Computed values

Q: What does r2SCAN give for the (B_Si + Zr_Si) complex in alpha-quartz silica [P3221] (in its lowest form at each charge) (remark: the supercell may bias an open shell's anisotropy; not checked against measurements)?
A: The dE_f/dε for biaxial strain in the (001) plane, tension positive, q = 0 is -23 meV/%, the strain derivative of the defect formation energy for uniaxial stress along [100] (tensile strain positive), charge state 0, minimum over defect orientations is -39 meV/% and the strain sensitivity of the defect formation energy under [100] uniaxial tensile stress, signed maximum over orientations (q = 0) is 49 meV/%.

Task: estimate the r2SCAN result for an O atom (bonded to 1 In, 2 Ga and 1 Zn; 3.65 Å from the defect) at interstitial H (charge -1; as H on metal; nearest metals In at 1.9 Å, In at 2.0 Å, Ga at 2.7 Å, In at 3.1 Å and Zn at 3.2 Å) in amorphous In-Ga-Zn oxide (In:Ga:Zn = 2:3:1) (remark: not checked against measurements; a learned potential made the glass; usually not the lowest form at this charge; includes a lasting rearrangement of the glass; without the cell's charged background, about 0.2 eV higher per unit of positive charge; with the core hole its sign may differ).
Answer: O 1s binding energy shift in the initial-state approximation, relative to the O mean in the pristine film 0.52 eV and initial-state O 1s core-level shift (CLS) from the same atom's binding energy in the pristine structure 0.02 eV